With rev-vdW-DF2 on r2SCAN+rVV10 geometries, we obtain for one Sr atom on free-standing monolayer 1H-WS2 with two neighbouring empty S columns (remark: the same calculation in r2SCAN+rVV10 missed its lab check) a binding energy (at its deepest site, against the free atom, positive if bound) of 3.59 eV, an energy relative to the free atom (at the transition state for passing through) of 1.62 eV, an energy relative to an adatom on the pristine sheet (at its deepest site) of -2.73 eV and an energy relative to an adatom on the pristine sheet (at the transition state for passing through) of 2.47 eV.
With DFT-PBEsol, we obtain for polar o-phase Hf0.5Zr0.5O2 (Pca21, No. 29) with anion-site fractions of 1.56% N and 1.56% F (stress-free, one quasi-random Hf16Zr16O62NF cell, uniform polarization reversal with the polar and spacer layers swapping roles) (remark: not checked against measurements) an energy of the reversed state relative to the start, with the dopants left in place of 26.1 meV per formula unit and a spontaneous polarization (half the charge switched along c) of 53.3 μC/cm².
Calculations on a Si atom (bonded to 2 N at 1.80 to 1.88 Å and 2 Si at 2.40 to 2.51 Å; 1.6 Å from the defect's centre; 1.5 Å into the amorphous Si4O5N2 from the interface) at an N vacancy (charge 0; spin moment 1 μB; 1.6 Å into the amorphous Si4O5N2 from the interface) in a stack of Si4O5N2 on Si(001) with HSE06 ΔSCF (remark: atoms' shifts narrowly missed their lab check; one small model of the interface; the mean of any spin-split line; the carrier is trapped on other atoms nearby; the frozen core made Si's shifts 12% too large in test molecules; includes this model's interface dipole) yield a core-level Si 2p binding-energy shift (relative to the mean line inside the Si without the defect) of 2.29 eV.
Calculations on a defect pair of the O vacancy and La incorporated on the Hf sublattice in hafnium zirconate (HfZrO4) (Pc, No. 7) (polar orthorhombic phase, Hf and Zr in alternate (001) planes, charge -2, spin 1/2, on the O site with 2 Hf and 1 Zr at a mean 2.11 Å, about C1 symmetry, nucleus: Zr with 6 O at 2.05 to 2.38 Å, 5.06 Å from the atom with the most spin) with r2SCAN on HSE06 geometries (remark: hardly checked against measurements for such a metal; the orbital term is left out, and may be large; the isotropic part lacks core polarization; in a test radical the isotropic part was over 25% off the all-electron value) yield an axial ⁹¹Zr hyperfine coupling b (A∥ = a + 2b) of 1.47 MHz.
With hybrid DFT (HSE06), we obtain for a defect pair of a substitutional Si impurity and a substitutional Sb impurity in diamond-cubic germanium (Fd-3m, No. 227) (at the measured lattice, charge +1, C3v symmetry) a mean distance from Si to 3 Ge neighbours (for the defect's Si, 64-site cell, one k-point) of 2.400 Å.
Calculations on Pd in hcp Ru at the symmetric tilt grain boundary with boundary plane (11-22) and rotation axis [1-100] (one solute atom per 0.95 nm²) with DFT-PBEsol (remark: the same calculation in r2SCAN missed its lab check) yield a segregation energy from a substitutional site in bulk Ru (negative if bound) (most stable site) of -0.23 eV.
With RPBE, we obtain for interfacial Al at coincident Ru(0001)/low-quartz SiO2(0001) (O-terminated) (one solute atom per 0.82 nm², matched at 13:4 surface cells, rotated by 13.9°, SiO2 strained by -0.9% and -0.9%) (remark: not checked against measurements; an idealized interface, with no sites tried inside the SiO2; may depend strongly on the coverage) a segregation energy from a substitutional site in bulk Ru (negative if bound) (most stable site) of -2.37 eV.
With PBEsol on HSE06 geometries, we obtain for Zr on Al's site next to Zr on Al's site in alpha-Al2O3 (R-3c) (charge -1, spin 1/2, about Ci symmetry, nucleus: Al with 6 O at 1.74 to 2.05 Å, 3.33 Å from the atom with the most spin, mean of 2 alike) (remark: the isotropic part lacks core polarization) an isotropic ²⁷Al hyperfine coupling a of 20.0 MHz and an axial ²⁷Al hyperfine coupling b (A∥ = a + 2b) of 1.09 MHz.